r2SCAN+rVV10 predicts that NpHf₂Se₆ (#12) has an energy above hull of 63 meV/atom, a cohesive energy of 5.35 eV/atom, a density of 7.19 g/cm³ and a formation energy with spin-orbit coupling of -1.512 eV/atom.